{"compound": "TaNbC2", "space_group": "P-6m2", "method": "PBEsol", "remark": "without LO-TO splitting", "highest Γ-point phonon frequency [cm^-1]": 697}
{"compound": "PbZrNSb", "space_group": "P3m1", "method": "PET-OMAD-S (machine-learned potential)", "remark": "without LO-TO splitting", "highest Γ-point phonon frequency [cm^-1]": 595}
{"compound": "TaSiC2", "space_group": "P3m1", "method": "MACE-MPA-0 (machine-learned potential)", "remark": "without LO-TO splitting", "highest Γ-point phonon frequency [cm^-1]": 593}
{"compound": "Mg3ZnO4", "space_group": "P4/mmm", "system": "at 5 GPa", "method": "rigid-ion Morse (force field)", "remark": "without LO-TO splitting", "highest Γ-point phonon frequency [cm^-1]": 687}
{"compound": "zinc-blende AlP", "space_group": "F-43m", "system": "+2.4% biaxial strain in the (110) plane, other dimensions held", "observed": "unstrained AlP (F-43m): zone-centre TO phonon = 54.6 meV, or 440 cm⁻¹ (300 K)", "method": "GFN1-xTB (tight binding)", "remark": "without LO-TO splitting", "highest Γ-point phonon frequency [cm^-1]": 346}
{"compound": "Sc5N3P2", "space_group": "R-3m", "method": "PET-OMat-S (machine-learned potential)", "remark": "without LO-TO splitting", "highest Γ-point phonon frequency [cm^-1]": 523}
{"compound": "SnGe11", "space_group": "P3m1", "method": "r²SCAN", "remark": "without LO-TO splitting", "highest Γ-point phonon frequency [cm^-1]": 287}
{"compound": "InAlSn2O6", "space_group": "R3", "method": "MACE-MPA-0 (machine-learned potential)", "remark": "without LO-TO splitting", "highest Γ-point phonon frequency [cm^-1]": 587}
{"compound": "Zn2SnSiO6", "space_group": "R3", "method": "rigid-ion Morse (force field)", "remark": "without LO-TO splitting", "highest Γ-point phonon frequency [cm^-1]": 835}
{"compound": "Ga3AlAs2Sb2", "space_group": "R3m", "method": "MACE-MPA-0 (machine-learned potential)", "remark": "without LO-TO splitting", "highest Γ-point phonon frequency [cm^-1]": 335}
{"compound": "BaPd2P2", "space_group": "P4/mmm", "method": "rev-vdW-DF2", "remark": "without LO-TO splitting", "highest Γ-point phonon frequency [cm^-1]": 297}
{"compound": "rock-salt NbC", "space_group": "Fm-3m", "observed": "zone-centre TO phonon = 17 THz (zone-centre optical mode, TO and LO not distinguished)", "method": "SCAN", "remark": "without LO-TO splitting", "highest Γ-point phonon frequency [cm^-1]": 521}
{"compound": "InTl4AlSb6", "space_group": "Cm", "method": "PET-OMAD-S (machine-learned potential)", "remark": "without LO-TO splitting", "highest Γ-point phonon frequency [cm^-1]": 283}
{"compound": "GaAlAsSb", "space_group": "P3m1", "system": "+1.6% uniaxial strain along [0001]", "method": "PBE+D3(BJ)", "remark": "without LO-TO splitting", "highest Γ-point phonon frequency [cm^-1]": 326}
{"compound": "Mg2ZnSSe2", "space_group": "I-4m2", "method": "MACE-MPA-0 (machine-learned potential)", "remark": "without LO-TO splitting", "highest Γ-point phonon frequency [cm^-1]": 316}
{"compound": "pyrite-type PdSb2", "method": "PBE", "remark": "without LO-TO splitting", "highest Γ-point phonon frequency [cm^-1]": 181}